Computed values

Within rev-vdW-DF2, gaseous C12H36ClN2SbSi4 (SMILES C[Si](C)(C)[N]([Sb]([Cl])[N]([Si](C)(C)C)[Si](C)(C)C)[Si](C)(C)C) (from the crystal with space group P21/c, 4 formula units per primitive cell) is found to have a total dipole moment μ_tot of 2.36 D, a mean Sb–Cl bond distance of 2.441 Å, a mean Sb–N bond distance of 2.074 Å, a mean Si–N bond distance of 1.771 Å and a mean Si–C bond distance of 1.883 Å.

Within DFT (r2SCAN), an ordered alloy with Nb on 1 of 8 Ti sites in TiN (Fm-3m) (neutral Ti7NbN8 cell of symmetry Fm-3m, in tension along [100], other stresses relaxed) is found to have a true stress σ at a tensile strain of 1% of 5.34 GPa, a true stress σ at a tensile strain of 2.5% of 12.4 GPa, a true stress σ at a tensile strain of 5% of 21.6 GPa, a true stress σ at a tensile strain of 7.5% of 28.3 GPa, a true stress σ at a tensile strain of 10% of 32.2 GPa and a true stress σ at a tensile strain of 12.5% of 33.8 GPa.

Within TASK, W on Zn's site near the interface of amorphous Al2O3 on amorphous InGaZn4O7 (0.0 Å into the amorphous Al2O3 from interface 1) (remark: one site in one model; shallow levels aren't counted) is found to have an energetically favored charge state with the Fermi level at the top of the valence band of amorphous InGaZn4O7 of 4 e and a q at EF = E_CBM of amorphous InGaZn4O7 of 2 e.

An ordered monolayer of the amine C4H11N (R-NH2 → RNH2*, R = butyl) on bare (100)-oriented TiC surface (5.36 molecules per nm², 1 per cell) was studied in rev-vdW-DF2 (remark: this kind of calculation missed its lab check; such changes were mostly too negative), where its WF shift vs. uncoated substrate equals -2.59 eV.

An In atom (bonded to 5 O at 2.09 to 2.22 Å) in amorphous In-Ga oxide (In:Ga = 1:2) (defect-free, quenched sample 8) was studied in DFT (r2SCAN) (remark: such values missed their lab check, which had only other elements; a learned potential made the glass), where its ¹¹⁵In quadrupole coupling C_Q (eQV_zz/h) equals -190 MHz and its EFG asymmetry parameter η equals 0.79.

Within r2SCAN with half a core hole, an O atom (neighbours Ga at 1.83 Å (which has 5 O), Ga at 1.96 Å (5 O), In at 2.13 Å (6 O)) in a-InGaO (In:Ga = 1:5) (defect-free, quenched sample 7, 1 eV broadening, energy scale calibrated to ZnO's measured peak) (remark: not checked against measurements; a learned potential made the glass) is found to have an O K-edge XAS peak cross-section (1st of 3 peaks) of 1.24 Mb, an O K-edge absorption cross section at the 2nd of 3 peaks of 0.92 Mb and an absolute height of the 3rd of 3 oxygen K-edge absorption peaks of 0.53 Mb.

Within PBEsol ΔSCF on r2SCAN+rVV10 geometries, a C atom (bonded to 2 H, C and S) of intact adsorbed BuSH on bare Ge(100) p(2×2) surface with tilted dimers (coverage 0.78 per nm²) (remark: its lab check passed, but had no case like this; less sure, as electrons probably drifted into a level that the hole pulls down) is found to have a C 1s BE (vs. E_vac of the adsorbate-free surface, one-point calibration to experiment) of 290.29 eV.

Within DFT (r2SCAN), SrF2 (strontium fluoride) (Fm-3m, cubic) (fluorite-type structure, in tension along [111], other stresses relaxed) is found to have a stored elastic energy at 1% elongation of 0.4 meV atom⁻¹, a stored elastic energy at 2.5% elongation of 2.5 meV atom⁻¹, a stored elastic energy at 5% elongation of 9.9 meV atom⁻¹, a stored elastic energy at 7.5% elongation of 21.0 meV atom⁻¹, a stored elastic energy at 10% elongation of 35.0 meV atom⁻¹ and a stored elastic energy at 12.5% elongation of 50.8 meV atom⁻¹.

the reaction CoCp(CO)2* → Co(cyclo[CCHCHCHCH])(CO)2* + H* on Co/Si-terminated CoSi(100) precovered with 15.4 H per nm² (1.56 nm² cell) was studied in RPBE//rev-vdW-DF2 (remark: the barrier may be too high, as the path starts above the reactants' lowest state; the reactant is unbound in this method, so this means little), where its intrinsic activation energy of the surface step, from the adsorbed reactant equals 0.86 eV.

F on O's site in amorphous In-Ga-Zn oxide (In:Ga:Zn = 3:2:1) (at an O site originally bonded to In at 2.08 Å, In at 2.13 Å, In at 2.27 Å) was studied in hybrid DFT (HSE06) (remark: a learned potential made the glass; not checked against measurements; one site in one model), where its Fermi level, counted upwards from the conduction band minimum, at which the ion takes two electrons and parts into a neutral O vacancy and a distant ion (charge +1) equals 0.63 eV.

Within hybrid DFT (HSE06), Ag at a substitutional site in C (carbon) (Fd-3m, cubic) (net spin 2 μB at charge -1 and 1 μB at charge -2) (remark: the spin is unsure; such energies were too low in their lab check) is found to have an Eem for electron capture at q = -1 (vertical, if radiative) of 0.79 eV, a vertical excitation energy from the defect level to the CBM, initial charge state -2 of 1.03 eV, a vertical transition energy for radiative hole capture, initial charge state -2 of 4.27 eV and a vertical photoionization energy for hole emission from charge state -1 of 4.50 eV.

Within r2SCAN+rVV10, a free-standing (001) film of 8 cation layers cut from tetragonal (P42/nmc) Hf0.5Zr0.5O2 (indexed on a 3.6 × 3.6 × 5.2 Å cell, Hf and Zr in alternate planes, with 2 × (O replaced by 2 F) on each face per 26 Å² cell) (remark: not checked against measurements; it may have no barrier to the lower form; only metastable) is found to have an in-plane surface stress τ in the direction of the 5.06 Å cell vector (positive in tension) of -1.76 N/m, a surface stress σs perpendicular to the 5.06 Å cell vector (negative if compressive) of -1.84 N/m and a magnitude of the shear component of the surface stress along the 5.06 Å axis of 0.05 N/m.

Within r2SCAN on HSE06 geometries, Ir on Ti's site in rutile TiO2 (P42/mnm) (charge +1, spin 1, about D2h symmetry, nucleus: Ir with 6 O at 1.91 to 1.97 Å, part of the defect and with the most spin) is found to have a net unpaired spin inside the atomic Voronoi polyhedron of 1.072 electrons.

Within PBE0-D3(BJ) on r2SCAN+rVV10 geometries, the reaction Si-Si + HBr → Si-Br + H-Si of one molecule with one Si-Si bond in hydrogenated amorphous Si network (H12Si108) in which 10% of the atoms are H (at one 2.43 Å bond picked for a low product, with the attacked Si bonded to 4 Si, and the leaving Si to 4 Si at angles of 62°, 91° and 119° to the bond) (remark: a learned potential made the glass) is found to have a computed supercell bandgap at the Γ point prior to insertion of the molecule of 2.23 eV.

Within PBEsol on HSE06 geometries, Mg substituting for In paired with Mg substituting for In in c-indium oxide (charge -1, spin 1/2, on the In site with 6 O at a mean 2.18 Å and the In site with 6 O at a mean 2.19 Å, about C1 symmetry, nucleus: Mg with 6 O at 2.10 to 2.18 Å, part of the defect, 2.1 Å from the atom with the most spin) (remark: this charge is never the stable one) is found to have a net unpaired spin inside the atomic Voronoi polyhedron of -0.006 electrons.

Within hybrid DFT (HSE06), Sr on La's site next to a vacancy of O in hexagonal La2O3 (P-3m1) (in its lowest form at each charge) (remark: not checked against measurements) is found to have an acceptor level (−1/0) above Ev of 4.35 eV, a pressure coefficient of ε(0/-1) − EV of 26 meV/GPa and a pressure coefficient of the depth of the (0/-1) charge transition level below the conduction band edge of -20 meV/GPa.

Within optB88-vdW//rev-vdW-DF2, the reaction 2 Ni(EtCp)2(g) + 3 [Al(CH3)2Cl]2(g) + 5/2 H2(g) → Ni2Al3(s) + 3 Al(CH3)Cl2(g) + 4 cyclo[C(CHCH3)CHCHCHCH](g) + 9 CH4(g) (remark: this method missed its lab check, putting depositions too far uphill) is found to have an E_elec(products) − E_elec(reactants) of -1.40 eV, a ΔG at 200 °C with each gas at 1 bar of -6.84 eV, a ΔG at 300 °C with each gas at 1 bar of -7.95 eV and a ΔG at 400 °C with each gas at 1 bar of -9.03 eV.

Within DFT (r2SCAN), a Ga atom (neighbours O at 1.85, 1.86 and 1.94 Å; H at 1.49 Å; nearest metal Ga at 2.91 Å; 1.49 Å from the defect) at interstitial H (charge -1; as H on metal; nearest metals Ga at 1.5 Å, Ga at 2.5 Å, Ga at 2.8 Å, Ga at 3.2 Å and Ga at 3.4 Å) in amorphous-phase Ga2O3 (remark: such values missed their lab check; a learned potential made the glass; usually not the lowest form at this charge) is found to have a ⁷¹Ga quadrupolar coupling constant C_Q of -46.3 MHz and an EFG asymmetry parameter η of 0.10.

Within transition-state theory on rev-vdW-DF2//r2SCAN+rVV10, the reaction N-Ta(NMe2)4* + NH3 + NH3 → N-Ta(NH2)(NMe2)3* + HNMe2 + NH3 (co-reactant's ligand exchange; following N-H* + Ta(NMe2)5 → N-Ta(NMe2)4* + HNMe2; the grafted Ta is bonded to one NH of the surface) on NH2/NH-terminated β-Si3N4(0001) (6.0 and 6.0 nm⁻², respectively) (1.50 nm² cell) (remark: r2SCAN+rVV10 missed its lab check on barriers) is found to have a decadic logarithm of the unimolecular rate constant (s⁻¹) for reaction of the adsorbed complex at 100 °C of -2.0, a decadic logarithm of the unimolecular rate constant (s⁻¹) for reaction of the adsorbed complex at 200 °C of 0.4, a decadic logarithm of the unimolecular rate constant (s⁻¹) for reaction of the adsorbed complex at 300 °C of 2.0 and a decadic logarithm of the unimolecular rate constant (s⁻¹) for reaction of the adsorbed complex at 400 °C of 3.2.

Within hybrid DFT (HSE06), Al substituting for Si paired with F substituting for C in 4H-silicon carbide (P6_3mc, hexagonal) (in its lowest form at each charge) (remark: not checked against measurements) is found to have an Ω_rel at q = 0 of 7.0 Å^3, a dE_f/dε for biaxial strain in the (001) plane, tension positive, q = 0 of -71 meV/%, a dE_f/dε for uniaxial stress ∥ [100] (ε > 0 in tension, q = 0, min. over orientations) of -74 meV/% and a dE_f/dε for uniaxial stress ∥ [100] (ε > 0 in tension, q = 0, max. over orientations) of 65 meV/%.

Within rev-vdW-DF2, the reaction Ru(hfac)2(CO)2* → Ru(hfac)(CO)2* + hfac* on Ru(0001) precovered with 5.0 H per nm² (1.59 nm² cell, hfac: hexafluoroacetylacetonate) (remark: this method missed its lab check on clean surfaces' barriers; the search may have missed a lower arrangement of the layer; DFT didn't follow the whole path) is found to have an intrinsic activation energy of the surface step, from the adsorbed reactant of 0.59 eV.

Within DFT (r2SCAN), a Si dangling bond (backed by three O) near the interface of SiO2 on Si(001) (3.1 Å into the amorphous SiO2 from interface 1, total charge 0, reaction: Si• + H2O → Si-OH + H) (remark: one path at one site in one model; the bonds that change differ from those named; the released atom ends up bonded, not free; only H's modes are counted; not checked against measurements) is found to have a ZPE(TS) − ZPE(initial state), H isotope of -0.257 eV, a ZPE correction to the forward barrier (D) of -0.182 eV, a ZPVE correction to the reverse reaction barrier with H of -0.160 eV, a zero-point shift of the backward barrier, ²H of -0.113 eV, a ΔZPE of reaction for H of -0.097 eV and a reaction-energy shift from zero-point motion for ²H of -0.068 eV.

An O atom (bonded to 3 In and 1 Ga; 3.64 Å from the defect) at an O vacancy (charge +2; the missing O was bonded to 3 In; nearest metals In at 2.2 Å, In at 2.3 Å, In at 2.4 Å, Ga at 3.6 Å and Ga at 3.8 Å) in a-InGaO (In:Ga = 3:1) was studied in DFT (r2SCAN) (remark: not checked against measurements; a learned potential made the glass; includes a lasting rearrangement of the glass; without the cell's charged background, about 0.2 eV higher per unit of positive charge; with the core hole its sign may differ), where its ΔEB(O 1s, initial state) with respect to the pristine-film O average equals 0.16 eV and its initial-state O 1s core-level binding energy shift relative to the same atom in the defect-free structure equals -0.06 eV.

Within DFT-PBEsol, a cluster of 5 silver atoms on hydroxylated monoclinic HfO2(-111) with terminal and bridging OH densities of 2.3 and 2.3 per nm² (unreacted with the surface) (remark: the same calculation in r2SCAN+rVV10 missed its lab check) is found to have an energy of the non-flat (heaped or upright) geometry referenced to the flat-lying geometry of 0.17 eV.

An O atom (bonded to 1 In and 3 Zn; 3.14 Å from the defect) at interstitial H (charge -1; as H on metal; nearest metals Zn at 1.6 Å, Zn at 1.7 Å, Zn at 3.2 Å, Zn at 3.2 Å and Zn at 3.2 Å) in a-InZnO (In:Zn = 1:2) was studied in DFT (r2SCAN) (remark: such values missed their lab check; a learned potential made the glass; usually not the lowest form at this charge), where its C_Q(¹⁷O) equals -1.80 MHz and its EFG asymmetry parameter η equals 0.49.

one additional Ar atom incorporated in an amorphous Ti35Si22N43 matrix (in one cell, at the highest saddle of the easiest endless path, with nearby atoms Ti 2.49, N 2.51, Ti 2.52, N 2.56, Si 2.56, Si 2.63, N 2.68, N 2.68, N 2.78, Ti 3.00 Å away) was studied in DFT (r2SCAN) (remark: a learned potential made the glass), where its Ar Bader charge equals -0.16 e, its estimated argon partial volume v_Ar equals 22.0 Å^3, its cell magnetic moment with Ar minus without Ar equals -1.03 Bohr magnetons and its max. displacement u_max of the host atoms (reached by N) equals 1.34 Å.

Ge on Sb's site at the Ga core of the 30° Shockley partial in GaSb (gallium antimonide) (F-43m, cubic) (Burgers vector 1/6⟨112⟩, line along ⟨110⟩, glide plane (111), core structure: glide set, with its core atoms paired along the line, one defect per 17.3 Å of line) was studied in HSE06 on r2SCAN geometries (remark: not checked against measurements; an electronic state is unsure), where its thermodynamically stable defect charge state at the core, midgap Fermi level equals -1 e and its lowest-formation-energy charge state in the bulk crystal, EF at midgap equals -1 e.

The etch step (*O)3SiF + SF4(g) → (*O)2SiF2 + *OSF3 (SF4 breaking the Si-O back bond) on amorphous SiO2 with 4.1 OH per nm² (at the Si that starts bonded to F at 1.58, O at 1.60, O at 1.61 and O at 1.63 Å, whose 1.60 Å bond breaks, 1.45 nm² cell) was studied in RPBE//r2SCAN+rVV10 (remark: not checked against measurements; one patch of a glass that a learned potential made; one site of one small amorphous model; the reference surface relaxed to a lower form; the surface is metastable, as it has a lower form), where its relative energy of the product at the best site found (separated reactants as zero) equals -0.95 eV.

Within DFT (r2SCAN), N on O's site near the interface of amorphous Al2O3 on amorphous InGa3Zn2O8 (6.3 Å into the amorphous InGa3Zn2O8 from interface 1, at a site bonded to 1 Ga + 2 In + 1 Zn) (remark: one site in one model; includes a wider rearrangement of the stack; not converged with the cell's size; an unsure charge correction; its depth differs with its charge; the same calculation in HSE06 missed its lab check) is found to have a Hubbard U of the defect level, U_eff, with q = +2 as the middle charge state of -0.93 eV.

wurtzite-structure Al0.75Sc0.25N with 6.25% cation-site occupancy by silicon and 2.08% charge-compensating metal-site vacancies ((0001) film at +3% biaxial strain, one quasi-random Al32Sc12Si3N48 cell, uniform polarization reversal through the layered hexagonal structure) was studied in DFT (r2SCAN) (remark: not checked against measurements), where its ferroelectric switching energy barrier equals 131.1 meV per formula unit, its ΔE between final and initial polarization states, E_final − E_initial, with dopants kept on their original sites equals 1.4 meV per formula unit and its ferroelectric polarization Ps along c, half of the total reversal 2P_s equals 99.5 μC/cm2.

The etch step HCl(g) → Cl (on 1 Y) + H (on 1 O) (HCl splitting its H-Cl bond, starting over Y and O) on fluorinated bixbyite Y2O3(111), with 9.3 F per nm² (1.94 nm² cell) was studied in r2SCAN+rVV10 (remark: not checked against measurements; the surface has many forms, and lower ones may exist), where its reaction energy from the separated reactants to the product equals -1.70 eV.

Within HSE06 ΔSCF on r2SCAN+rVV10 geometries, a Cl atom (bonded to Al, and to Zr of the surface; one of 2 alike) of intact adsorbed AlCl3 on bare monoclinic ZrO2(-111) (coverage 0.75 per nm²) (remark: not checked against measurements; at best metastable, as a reacted form is lower) is found to have a chemical shift ΔEb of the chlorine 2p3/2 binding energy relative to chlorine bonded to aluminum in AlCl3 vapour of -2.06 eV.